First-principles data

With HSE06 ΔSCF on r2SCAN+rVV10 geometries, we obtain for a Fe atom (in C5H5FeO3; bonded to 3 C, and to 2 O of the surface) of the adsorbed product of the step O-Fe(C5H5)* + O3 → O-Fe(C5H5O3)* (earlier: FeCp2 binds at O-H and loses Cp as CpH) on (101) surface of α-cristobalite SiO2 with a single-silanol density of 4.9 nm⁻² (areal coverage of 0.61 per square nanometer) (remark: its lab check passed, but had no case like this; its calibration, in a metal, may not carry over; the product may have lower forms; less sure, as electrons probably drifted into a level that the hole pulls down; about the mean of a spin-split line; less sure for a transition metal in a compound) a Fe 2p3/2 binding energy (referenced to the vacuum level of the adsorbate-free surface, calibrated to one measured line) of 714.62 eV.